First-principles data

Crystal & Space group & Case & Method & Remark & Result \\
\hline
LuAl2Si2 & P-3m1 & -1.6% biaxial strain in the (0001) plane & HSE06 hybrid DFT & - & lowest q = 0 optical phonon frequency ν$_{opt}$ (minus sign if imaginary) 158.2 1/cm \\
cubic Mg$_{2}$GeSe$_{4}$ & Fd$\bar{3}$m, #227 & external pressure of 1.5 GPa & PBEsol+U & - & lowest q = 0 optical phonon frequency ν$_{opt}$ (minus sign if imaginary) 48.31 1/cm \\
Sn2Ge2S3Se & Cm & +2% biaxial strain in the (001) plane, other dimensions held & PET-OMat-S (machine-learned potential) & - & lowest q = 0 optical phonon frequency ν$_{opt}$ (minus sign if imaginary) 49.04 1/cm \\
rhombohedral HgNa$_{2}$Cs$_{2}$As$_{2}$ & R$\bar{3}$m, #166 & - & r2SCAN meta-GGA & - & lowest q = 0 optical phonon frequency ν$_{opt}$ (minus sign if imaginary) 29.16 1/cm \\
Al6N2P2SbAs & P1 & - & MACE-MPA-0 (machine-learned potential) & - & lowest q = 0 optical phonon frequency ν$_{opt}$ (minus sign if imaginary) 78.10 1/cm \\
monoclinic Nb$_{2}$NaCsO$_{6}$ & Pm, #6 & - & GGA-PBEsol & doubtful: it relaxed to a cell whose proportions differ from the given one's by over 8% & lowest q = 0 optical phonon frequency ν$_{opt}$ (minus sign if imaginary) 79.39 1/cm; average ε$_{∞}$ 4.370; zero-frequency electronic refractive index (directional average) 2.091 \\
hexagonal PdCa$_{5}$ & P$\bar{6}$2m, #189 & - & GGA-PBEsol & - & lowest q = 0 optical phonon frequency ν$_{opt}$ (minus sign if imaginary) -41.04 1/cm \\
HfZr2 & P6/mmm & -1.5% biaxial strain in the (0001) plane & SevenNet-l3i5 (machine-learned potential) & - & lowest q = 0 optical phonon frequency ν$_{opt}$ (minus sign if imaginary) 15.92 1/cm \\
BeZn2STe2 & P63mc & -1.5% biaxial strain in the (11-20) plane & PET-OMAD-S (machine-learned potential) & - & lowest q = 0 optical phonon frequency ν$_{opt}$ (minus sign if imaginary) 27.94 1/cm \\
cubic Co$_{4}$RhNb & F$\bar{4}$3m, #216 & - & GGA-PBEsol & - & lowest q = 0 optical phonon frequency ν$_{opt}$ (minus sign if imaginary) 101.5 1/cm \\
monoclinic SrGe$_{2}$Br$_{6}$ & C2/m, #12 & - & r2SCAN+rVV10 & - & lowest q = 0 optical phonon frequency ν$_{opt}$ (minus sign if imaginary) -59.62 1/cm \\
monoclinic Cd$_{3}$PFI$_{2}$ & Pm, #6 & - & GGA-PBEsol & - & lowest q = 0 optical phonon frequency ν$_{opt}$ (minus sign if imaginary) 17.66 1/cm \\
orthorhombic Cd$_{2}$SrO$_{3}$ & Immm, #71 & - & SevenNet-0 (machine-learned potential) & - & lowest q = 0 optical phonon frequency ν$_{opt}$ (minus sign if imaginary) -120.7 1/cm \\
hexagonal AlPd$_{2}$Y & P6$_{3}$/mmc, #194 & - & HSE06 hybrid DFT & - & lowest q = 0 optical phonon frequency ν$_{opt}$ (minus sign if imaginary) 73.39 1/cm \\
orthorhombic cesium lead tribromide & Pnma, #62 & uniaxial [100] strain of +2.4% & r2SCAN meta-GGA & - & lowest q = 0 optical phonon frequency ν$_{opt}$ (minus sign if imaginary) 18.82 1/cm; average ε$_{∞}$ 3.602; zero-frequency electronic refractive index (directional average) 1.898 \\
CaTiNiAs2 & I-4m2 & - & PET-OMat-S (machine-learned potential) & - & lowest q = 0 optical phonon frequency ν$_{opt}$ (minus sign if imaginary) 91.49 1/cm \\